Computed values

monoclinic ZrO₂ (No. 14), carbon incorporated on the oxygen sublattice next to magnesium incorporated on the zirconium sublattice, charge +1, spin 1/2, on the O site with 3 Zr at a mean 2.09 Å, about C1 symmetry, nucleus: Zr with 7 O at 2.10 to 2.20 Å, 3.36 Å from the atom with the most spin
functional: HSE06 hybrid DFT
remark: this charge is never the stable one
⁹¹Zr quadrupole coupling constant C_Q: -30.0 MHz
asymmetry parameter η: 0.72
Voronoi atomic spin population ρ: 0.009 electrons
atomic s spin population ρ_s (PAW sphere): 0.002 electrons
integrated p spin density inside the atomic PAW sphere: 0.001 electrons
d-orbital spin population in the atom's PAW sphere: 0.006 electrons

amorphous In-Ga-O with In:Ga = 1:2, In atom (bonded to 6 O at 2.05 to 2.38 Å), pristine, quenched model 4
functional: LAK on r2SCAN geometries
remark: such values missed their lab check, which had only other elements; a learned potential made the glass
¹¹⁵In NQCC (C_Q): -205 MHz